Calculated properties

## Heusler Co2SnZr
DFT (r2SCAN) results
remark: metallic, and in good metals electrons carry most of the heat
electronic thermal conductivity at 300 K from the Wiedemann–Franz law (PBEsol): 24 W/mK
B/G ratio: 1.85
longitudinal sound velocity v_L: 5.60 km/s
shear-wave speed c_s: 3.14 km/s
Debye sound velocity v_D: 3.49 km/s
Debye temperature θ_D: 419 K
amorphous limit of the lattice thermal conductivity: 1.1 W/mK

## tetragonal Ga3RuSc4 in P4/mmm, tetragonal
DFT (r2SCAN) results
remark: metallic, and in good metals electrons carry most of the heat
carrier thermal conductivity at 300 K according to the Wiedemann–Franz law: 34 W/mK
B/G ratio: 1.76
longitudinal sound velocity v_L: 5.53 km/s
shear-wave speed c_s: 3.14 km/s
Debye sound velocity v_D: 3.50 km/s
Debye temperature θ_D: 396 K
amorphous limit of the lattice thermal conductivity: 0.95 W/mK

## Mn7Pd9 in I4/mmm
DFT (r2SCAN) results
remark: metallic, and in good metals electrons carry most of the heat
electronic thermal conductivity at 300 K from the Wiedemann–Franz law (PBEsol): 56 W/mK
B/G ratio: 2.17
longitudinal sound velocity v_L: 5.00 km/s
shear-wave speed c_s: 2.67 km/s
Debye sound velocity v_D: 2.98 km/s
Debye temperature θ_D: 362 K
amorphous limit of the lattice thermal conductivity: 0.96 W/mK

## orthorhombic Ru3W in Pmmn, orthorhombic
DFT (r2SCAN) results
remark: metallic, and in good metals electrons carry most of the heat
carrier thermal conductivity at 300 K according to the Wiedemann–Franz law: 27 W/mK
B/G ratio: 1.93
longitudinal sound velocity v_L: 6.26 km/s
shear-wave speed c_s: 3.47 km/s
Debye sound velocity v_D: 3.86 km/s
Debye temperature θ_D: 476 K
amorphous limit of the lattice thermal conductivity: 1.3 W/mK